{"formula": "VRh", "sg": "Pm-3m, cubic", "xc": "DFT (LDA)", "remark": "without LO-TO splitting", "ω_max(Γ) [cm-1]": 146}
{"formula": "Ti5Ta", "sg": "P-1, triclinic", "xc": "DFT-PBEsol", "remark": "without LO-TO splitting", "ω_max(Γ) [cm-1]": 229}
{"formula": "YTiPdCu", "sg": "F-43m, cubic", "xc": "SevenNet-0 (machine-learned potential)", "remark": "without LO-TO splitting", "ω_max(Γ) [cm-1]": 176}
{"formula": "C15 TiCo2", "case": "(110)-plane biaxial strain: +1%", "xc": "DFT-r2SCAN", "remark": "without LO-TO splitting", "ω_max(Γ) [cm-1]": 374}
{"formula": "Ca2ScTaO6", "sg": "R-3, rhombohedral", "xc": "SevenNet-0 (machine-learned potential)", "remark": "without LO-TO splitting", "ω_max(Γ) [cm-1]": 792}
{"formula": "Cu2InGaTe2Se2", "sg": "Fmm2, orthorhombic", "xc": "DFT-PBEsol", "remark": "without LO-TO splitting", "ω_max(Γ) [cm-1]": 229}
{"formula": "CaLa2Ir", "sg": "R3m, rhombohedral", "xc": "DFT-HSE06", "remark": "without LO-TO splitting", "ω_max(Γ) [cm-1]": 138}
{"formula": "SnSc4S7", "sg": "P-3m1, trigonal", "xc": "r2SCAN+rVV10", "remark": "without LO-TO splitting", "ω_max(Γ) [cm-1]": 366}